Zn3CuAu2Sc3 in P31m, no. 157, H(i)^0 center, 27-atom cell, from the pure elements; r2SCAN; formation energy -0.08 eV